{"compound": "STeZn₂", "space_group": "R3m", "method": "rev-vdW-DF2", "remark": "without LO-TO splitting", "top zone-centre optical mode [cm^-1]": 290}